DFT results

orthorhombic K2NaInAs2 (Ibam, No. 72) | r2SCAN+rVV10 | ΔHf: -0.65 eV atom⁻¹
ScAsO3 (R3m) | r²SCAN | ΔHf: -2.53 eV atom⁻¹
monoclinic CsPt4O8 (C2/m, No. 12) | HSE | ΔHf: -0.63 eV atom⁻¹
Mg2CdTe3 (Imm2) | r2SCAN+rVV10 | ΔHf: -0.86 eV atom⁻¹
orthorhombic UIrGe (Pnma, No. 62) | r²SCAN | ΔHf: -0.76 eV atom⁻¹
tetragonal Tl4Pb4Sn (I4/mmm, No. 139) | r2SCAN+rVV10 | ΔHf: 0.00 eV atom⁻¹
chalcopyrite AgAlS2 | r²SCAN | ΔHf: -0.92 eV atom⁻¹
tetragonal Ti2CuSb3 (P-4m2, No. 115) | GGA-PBEsol | ΔHf: -0.35 eV atom⁻¹
Sc3MgRu2 (P4/mmm) | r²SCAN | ΔHf: -0.49 eV atom⁻¹
tetragonal LiBeAs (P4/nmm, No. 129) | r²SCAN | ΔHf: -0.58 eV atom⁻¹
ullmannite-type PdSbS | r2SCAN+rVV10 | ΔHf: -0.46 eV atom⁻¹
monoclinic Sr2GeTe2S2 (P2_1/m, No. 11) | r2SCAN+rVV10 | ΔHf: -1.43 eV atom⁻¹
tetragonal BaZnAsF (P4/nmm, No. 129) | HSE | ΔHf: -2.04 eV atom⁻¹
orthorhombic RbTlTiO3 (Pnma, No. 62) | r2SCAN+rVV10 | ΔHf: -2.35 eV atom⁻¹
tetragonal Al2MoO6 (P4_2/mnm, No. 136) | r²SCAN | ΔHf: -2.71 eV atom⁻¹
orthorhombic BaBe2Si2O7 (Pmn2_1, No. 31) | r²SCAN | ΔHf: -3.15 eV atom⁻¹
hexagonal TiMoN2 (P-6m2, No. 187), NM calculation | r2SCANh | ΔHf: -1.07 eV atom⁻¹
rhombohedral SnSb2Te4 (R-3m, No. 166) | vdW-DF3-opt2 | ΔHf: -0.17 eV atom⁻¹ [lab value: formation enthalpy = -140.4 kJ/mol (298 K, EMF)]
CsSH (I4/m) | r²SCAN | ΔHf: -0.94 eV atom⁻¹ [lab value: CsSH (Pm-3m): formation enthalpy = -263 kJ/mol, or -0.909 eV/atom (298 K)]
Ba3Ag2 (R-3) | r2SCAN+rVV10 | ΔHf: -0.19 eV atom⁻¹
monoclinic Fe13Co2 (C2/m, No. 12) | r²SCAN | ΔHf: -0.07 eV atom⁻¹
rhombohedral CaGeF6 (R-3, No. 148) | r²SCAN | ΔHf: -3.30 eV atom⁻¹
orthorhombic InGaN2 (Pmc2_1, No. 26) | r²SCAN | ΔHf: -0.34 eV atom⁻¹
Y6CdTl5 (Cmmm) | r²SCAN | ΔHf: -0.46 eV atom⁻¹